Calculated properties

| Crystal | Space group | System | measured | Method | Remark | Result |
|---|---|---|---|---|---|---|
| NbWMn₄ | P3̄m1, #164 | biaxially strained by +1% in the (0001) plane | - | r²SCAN | doubtful: the average over energy may be far from the value at the Fermi level itself, and can even change the other way | N(E) within ~0.4 eV of E$_{F}$ 1.327 states/eV per atom |
| monoclinic Nb$_{2}$Mo$_{3}$Se$_{10}$ | Cm, no. 8 | at 3 GPa | - | BEEF-vdW | doubtful: the average over energy may be far from the value at the Fermi level itself, and can even change the other way | N(E) within ~0.4 eV of E$_{F}$ 0.298 states/eV per atom |
| orthorhombic Ni$_{2}$Si | - | (100) biaxial strain, ε = -0.75% | - | GGA-PBEsol | - | N(E) within ~0.4 eV of E$_{F}$ 0.404 states/eV per atom; elastic strain energy 1.171 meV/atom; half-trace of the in-plane stress tensor (compression negative) -2.474 GPa |
| trigonal VTi$_{2}$Si$_{3}$C$_{6}$ | P3m1, no. 156 | uniaxially strained by +2% along [11-20], zero transverse strain | - | r²SCAN | - | N(E) within ~0.4 eV of E$_{F}$ 0.285 states/eV per atom; elastic strain energy 5.036 meV/atom; σ (uniaxial, tension positive) 7.045 GPa |
| trigonal Nb$_{3}$SnS$_{5}$Se$_{3}$ | P3m1, no. 156 | at 1.5 GPa | - | r2SCAN+rVV10 | - | N(E) within ~0.4 eV of E$_{F}$ 0.478 states/eV per atom |
| hexagonal VMoP$_{2}$ | P6$_{3}$/mmc, no. 194 | - | - | LDA | - | N(E) within ~0.4 eV of E$_{F}$ 0.525 states/eV per atom |
| MnSnNi6 | P4/mmm | - | - | GGA-PBEsol | - | N(E) within ~0.4 eV of E$_{F}$ 0.988 states/eV per atom; degree of spin polarisation around E$_{F}$ 8.17 %; largest on-site spin moment 3.111 Bohr magnetons |
| orthorhombic In$_{2}$Au$_{4}$BiSb | Amm2, no. 38 | - | - | GGA-PBEsol | - | N(E) within ~0.4 eV of E$_{F}$ 0.379 states/eV per atom |
| TaCr6Ge6 | P6/mmm | - | - | SOGGA | - | N(E) within ~0.4 eV of E$_{F}$ 0.911 states/eV per atom |
| ZrRuSi | Pnma | +1.2% uniaxial strain along [001] | - | r²SCAN | - | N(E) within ~0.4 eV of E$_{F}$ 0.445 states/eV per atom; elastic strain energy 1.020 meV/atom; σ (uniaxial, tension positive) 1.730 GPa |
| TaRuAl | Amm2 | - | - | LDA | - | N(E) within ~0.4 eV of E$_{F}$ 0.845 states/eV per atom |
| TaMo3Se6Te2 | Cm | - | - | r2SCAN+D3(BJ) | - | N(E) within ~0.4 eV of E$_{F}$ 0.312 states/eV per atom |
| orthorhombic FeNi$_{7}$B$_{4}$ | Cmm2, no. 35 | +4.5% [001]/[010] shear strain | - | HSE | - | N(E) within ~0.4 eV of E$_{F}$ 0.240 states/eV per atom; degree of spin polarisation around E$_{F}$ -11.56 %; largest on-site spin moment 3.026 Bohr magnetons |
| orthorhombic Y$_{8}$P$_{4}$TeSe$_{3}$ | Imm2, no. 44 | at 0.5 GPa | - | r²SCAN | - | N(E) within ~0.4 eV of E$_{F}$ 0.354 states/eV per atom |
| orthorhombic Ir$_{2}$Rh$_{4}$Al$_{3}$Sn$_{3}$ | Pmmm, no. 47 | - | - | GGA-PBEsol | - | N(E) within ~0.4 eV of E$_{F}$ 0.412 states/eV per atom; G$_{H}$ 35.15 GPa; VRH Young's modulus 99.40 GPa; ν$_{H}$ 0.414; isotropic aggregate V$_{P}$ 4.593 km/s; polycrystalline transverse sound velocity 1.760 km/s |
| tetragonal LiZrCoPb | P4$_{2}$22, no. 93 | - | - | GGA-PBEsol | - | N(E) within ~0.4 eV of E$_{F}$ 0.525 states/eV per atom; degree of spin polarisation around E$_{F}$ -23.56 %; largest on-site spin moment 0.770 Bohr magnetons; energy relative to the ordered F-43m structure 169.0 meV/atom |
| trigonal ordered PtSe$_{1.75}$Te$_{0.25}$ | P3m1, no. 156 | - | - | r2SCAN+D3(BJ) | - | N(E) within ~0.4 eV of E$_{F}$ 0.262 states/eV per atom |
| tetragonal CuCo$_{2}$Al$_{3}$ | I4/mmm, no. 139 | +4.5% [100]/[001] shear strain | - | rev-vdW-DF2 | - | N(E) within ~0.4 eV of E$_{F}$ 0.504 states/eV per atom |
| rhombohedral MnPtS$_{2}$ | R-3m, no. 166 | ferromagnetic (11-20) planes stacked antiferromagnetically | - | r²SCAN | - | N(E) within ~0.4 eV of E$_{F}$ 0.621 states/eV per atom; largest on-site spin moment 2.413 Bohr magnetons |
| Hf4CoNi3Ge4 | I-42m | - | - | GAM | - | N(E) within ~0.4 eV of E$_{F}$ 0.625 states/eV per atom |
| tetragonal LaMnPtGe$_{2}$ | I-4m2, no. 119 | (001) biaxial strain, ε = -1% | - | GGA-PBEsol | - | N(E) within ~0.4 eV of E$_{F}$ 0.673 states/eV per atom; largest on-site spin moment 3.240 Bohr magnetons; elastic strain energy 2.068 meV/atom; half-trace of the in-plane stress tensor (compression negative) -1.667 GPa |
| monoclinic Ti$_{6}$TaAl$_{5}$ | P2/m, no. 10 | - | - | AM05 | - | N(E) within ~0.4 eV of E$_{F}$ 0.852 states/eV per atom |
| tetragonal CrPt | P4/mmm, no. 123 | uniaxial strain ε = -2% along [001] | unstrained CrPt (CuAu (L1_0) type, P4/mmm): ordered moment = 2.24 μB (for Cr, 298 K, neutron diffraction) | mBEEF | - | N(E) within ~0.4 eV of E$_{F}$ 1.008 states/eV per atom; largest on-site spin moment 2.856 Bohr magnetons; elastic strain energy 5.610 meV/atom; σ (uniaxial, tension positive) -5.957 GPa |
| orthorhombic Fe$_{6}$In$_{2}$SnPb$_{3}$ | Imm2, no. 44 | at 9 GPa | - | HSEsol | not the ground state | N(E) within ~0.4 eV of E$_{F}$ 0.335 states/eV per atom; degree of spin polarisation around E$_{F}$ -8.79 %; largest on-site spin moment 2.843 Bohr magnetons |
| orthorhombic WMo$_{11}$ | Immm, no. 71 | - | - | GGA-PBEsol | - | N(E) within ~0.4 eV of E$_{F}$ 0.638 states/eV per atom |
| cubic LaFe$_{3}$O$_{4}$ | Pm-3n, no. 223 | same cell size and shape as LaAg$_{3}$O$_{4}$ | - | GGA-PBEsol | - | N(E) within ~0.4 eV of E$_{F}$ 0.834 states/eV per atom; degree of spin polarisation around E$_{F}$ -73.62 %; largest on-site spin moment 3.352 Bohr magnetons |
| tetragonal Hf$_{2}$CN | I4$_{1}$/amd, no. 141 | - | - | r2SCAN-L | - | N(E) within ~0.4 eV of E$_{F}$ 0.212 states/eV per atom; energy relative to the ordered Pmm2 structure -10.52 meV/atom |
| triclinic HfTiSn$_{2}$Se$_{8}$ | P-1, no. 2 | - | - | r²SCAN | doubtful: the average over energy may be far from the value at the Fermi level itself, and can even change the other way | N(E) within ~0.4 eV of E$_{F}$ 0.264 states/eV per atom |
| orthorhombic Hf$_{2}$TiVO$_{8}$ | Pmm2, no. 25 | - | - | SCAN | - | N(E) within ~0.4 eV of E$_{F}$ 0.123 states/eV per atom; degree of spin polarisation around E$_{F}$ 99.49 %; largest on-site spin moment 1.031 Bohr magnetons |
| Ba2Cu3P3 | Immm | - | - | GGA-PBEsol | - | N(E) within ~0.4 eV of E$_{F}$ 0.339 states/eV per atom |
| trigonal Hf$_{2}$ZrNbS$_{8}$ | P3m1, no. 156 | uniaxial strain ε = -0.8% along [1-100] | - | vdW-DF2 | - | N(E) within ~0.4 eV of E$_{F}$ 0.235 states/eV per atom |
| trigonal NbMo$_{3}$S$_{3}$Se$_{5}$ | P3m1, no. 156 | at 1 GPa | - | LDA | - | N(E) within ~0.4 eV of E$_{F}$ 0.234 states/eV per atom |